{"compound": "otherwise H-terminated Si0.25Ge0.75(001)-(2×1)", "system": "band of the Si-Si stretch of SiH3 bonded to Si (mixed with the motion of the slab's own bonds; 2 modes per cell) at the reacting site after the step Si2H6(g) → SiH3* + SiH3* (at the two atoms of one dimer (bare Si and bare Si)), simulation cell of 2.5 nm²", "method": "DFT (PBEsol)", "remark": "the product may have lower forms", "average length of the stretching bonds [angstrom]": 2.337}
{"compound": "Si(100)-(2×1), with one NH2 and one H on each dimer, and every NH2 on the same side of the row", "system": "band of the Si-H stretch of SiH bonded to three Si (4 modes per cell), 1.2 nm² cell", "method": "DFT (PBEsol)", "average length of the stretching bonds [angstrom]": 1.512}
{"compound": "SiO2(101) (α-cristobalite, 4.9 single silanols/nm²)", "system": "band of the O-H stretch of OH bonded to Ru and Si (one mode per cell) at the reacting site after the step O-H* + RuCp2 → O-Ru(C5H5)* + CpH, simulation cell of 1.6 nm²", "method": "r2SCAN+rVV10", "remark": "the product may have lower forms", "average length of the stretching bonds [angstrom]": 0.963, "k∥ (Cartesian, interatomic, along the bond) [eV/Å²]": 48.7}
{"compound": "(0001)-oriented β-Si3N4 with 6.0 NH2 and 6.0 NH surface species per nm²", "system": "band of the symmetric N-H stretch of weakly hydrogen-bonded NH2 bonded to Si (2 modes per cell) at the reacting site after the step N-MoF5* + N2H4 → N-MoF4(NHNH2)* + HF (earlier: MoF6 binds at N-H and loses F as HF; one surface proton had also moved), simulation cell of 1.5 nm²", "method": "r2SCAN+rVV10", "remark": "the product may have lower forms", "average length of the stretching bonds [angstrom]": 1.011, "k∥ (Cartesian, interatomic, along the bond) [eV/Å²]": 41.9, "hydrogen-to-nitrogen distance in the hydrogen bond [angstrom]": 2.32}
{"compound": "hydroxylated m-HfO2(-111) surface (OH coverage: 2.3 nm⁻² terminal, 2.3 nm⁻² bridging)", "system": "band of the O-H stretch of hydrogen-bonded OH bonded to two Hf (the highest in wavenumber of 3 such; one mode per cell) at the reacting site after the step (O)2HfCl2* + H2O → (O)2HfCl(OH)* + HCl (earlier: HfCl4 binds at O-H and loses Cl as HCl, then the grafted group loses Cl as HCl to another O-H), simulation cell of 1.3 nm²", "method": "r2SCAN+rVV10", "remark": "the product may have lower forms", "average length of the stretching bonds [angstrom]": 0.970, "k∥ (Cartesian, interatomic, along the bond) [eV/Å²]": 44.9, "hydrogen-to-oxygen distance in the hydrogen bond [angstrom]": 1.95}
{"compound": "hydroxylated wurtzite ZnO(0001) slab carrying 5.6 bridging OH groups per square nanometer", "system": "band of the O-H stretch of OH bonded to three Zn (3 modes per cell) at the reacting site before the step O-H* + MoO2Cl2 → O-MoO2Cl* + HCl, simulation cell of 1.1 nm²", "method": "DFT (PBEsol)", "remark": "the slab has an unscreened polarization field", "average length of the stretching bonds [angstrom]": 0.971}
{"compound": "hydroxylated α-Al2O3(0001) (15.3 bridging OH/nm²)", "system": "band of the O-H stretch of weakly hydrogen-bonded OH bonded to two Al (mixed with the O-H stretch of hydrogen-bonded OH bonded to two Al; one mode per cell) at the reacting site before the step O-H* + O-MoF5* → (O)2MoF4* + HF (earlier: MoF6 binds at O-H and loses F as HF), simulation cell of 1.4 nm²", "method": "DFT (PBEsol)", "average length of the stretching bonds [angstrom]": 0.973}
{"compound": "Ge(001)-(2×1):H surface (termination intact outside the sites involved)", "system": "band of the symmetric Ge-H stretch of GeH3 bonded to Ge (one mode per cell) at the reacting site before the step GeH3* → GeH* + H2(g) (at the two atoms of one dimer (Ge-GeH3 and Ge-H)), simulation cell of 2.6 nm²", "method": "r2SCAN+rVV10", "average length of the stretching bonds [angstrom]": 1.530, "k∥ (Cartesian, interatomic, along the bond) [eV/Å²]": 15.7}
{"compound": "bare AlN(10-10)", "system": "band of the symmetric C-H stretch of CH3 bonded to Si (2 modes per cell) at the reacting site after the step SiMe3(NMe2) → SiMe3* + NMe2*, simulation cell of 0.9 nm²", "method": "r2SCAN+rVV10", "remark": "the product may have lower forms", "average length of the stretching bonds [angstrom]": 1.095, "k∥ (Cartesian, interatomic, along the bond) [eV/Å²]": 29.8}
{"compound": "bare ruthenium (0001) substrate", "system": "band of the antisymmetric Ru-O stretch of O bonded to three Ru (4 modes per cell) at the reacting site after the step O2 → O* + O* (O2 dissociates at its O-O bond), simulation cell of 1.0 nm²", "method": "r2SCAN+rVV10", "remark": "the product may have lower forms", "average length of the stretching bonds [angstrom]": 1.999, "k∥ (Cartesian, interatomic, along the bond) [eV/Å²]": 9.4}